Computed values

Ce<sub>4</sub>GePo<sub>3</sub> in I4/mmm by r2SCAN+rVV10 → saturation magnetic polarisation J<sub>s</sub> 0.20 T, spin polarization at the Fermi level 47 %